First-principles data

[ωB97M-V/C-PCM//B3LYP-D4] the aqueous cleavage of the Si-C bond of SiF3-CH2Si(OH)3 (a cluster model of SiC or SiCO) by HF, 3 further explicit waters, etchant at 1 mol/L, associative path (remark: this method missed its lab check): relative Gibbs energy of the pre-reactive complex (25 °C, separated reactants as zero) = 23.4 kJ mol⁻¹, free energy of TS1 (Si–F formation with H transfer) relative to the isolated reactants at 25 °C = 38.3 kJ mol⁻¹, free energy of the adduct intermediate relative to the isolated reactants at 25 °C = 23.0 kJ mol⁻¹, ΔG of TS2 relative to the separated reactants (Si–O formation, Si–C cleavage and H transfer, 25 °C) = 143.3 kJ mol⁻¹, G_rel of the product complex (25 °C, reference: infinitely separated reactants) = -71.4 kJ mol⁻¹
[PBEsol] Si0.5Ge0.5(100) with every dimer's Si capped by OH and its Ge by H, the OH groups on alternate sides of the row, band of the bend of OH bonded to Si (mixed with the Si-O stretch of OH bonded to Si; motion of the slab's own bonds; 2 modes per cell) at the reacting site after the step O-H* + SiMe3(NMe2) → O-SiMe3* + HNMe2, 1.2 nm² cell (remark: not checked against measurements; one random arrangement of the alloy; the product may have lower forms): infrared intensity per cell for polarization perpendicular to the surface = 6.4 km/mol
[transition-state theory on HSE06-D3(BJ)//r²SCAN+rVV10 with a CCSD(T) cluster correction] α-cristobalite SiO2(101) with 4.9 NH2 per nm², etch step (*O)SiF3 + HF(g) + NH3(g) → *OH + NH3(g) + SiF4(g) (HF breaking the last Si-O back bond, with NH3 as the proton's relay; once the site has reacted with 2 HF), 1.63 nm² cell (remark: r2SCAN+rVV10 missed its lab check on barriers; the products lie above the transition state; the surface is metastable, as it has a lower form): log10 of the barrier-crossing rate constant in s⁻¹, from an intermediate, at 25 °C = 2.9, log10 of the barrier-crossing rate constant in s⁻¹, from an intermediate, at 250 °C = 7.5, log10 of the barrier-crossing rate constant in s⁻¹, from an intermediate, at 600 °C = 10.0
[DD-PBE0 on HSE06 geometries] rutile stannic oxide, point defect Ag_Sn, charge 0, spin 1/2, about C2h symmetry, nucleus: Sn with 6 O at 2.02 to 2.07 Å, 3.74 Å from the atom with the most spin, mean of 2 alike (remark: the isotropic part lacks core polarization): Fermi contact term of the ¹¹⁹Sn hyperfine interaction = 82.6 MHz, ¹¹⁹Sn dipolar hyperfine coupling T (A∥ = a_iso + 2T) = -4.27 MHz